- amorphous InGaZnO4 (cooled at 270 K/ps), O atom (bonded to 1 In, 1 Ga and 1 Zn; to 1 In, 1 Ga and 2 Zn without the defect; 2.84 Å from the defect) at an O vacancy (charge +2; the missing O was bonded to 1 Ga and 2 Zn; nearest metals Ga at 2.0 Å, Ga at 3.0 Å, Zn at 3.0 Å, Zn at 3.0 Å and Ga at 3.1 Å): r²SCAN (remark: such values missed their lab check; a learned potential made the glass; includes a lasting rearrangement of the glass) ¹⁷O quadrupolar coupling constant C_Q 4.70 MHz, asymmetry parameter η of the electric field gradient tensor 0.61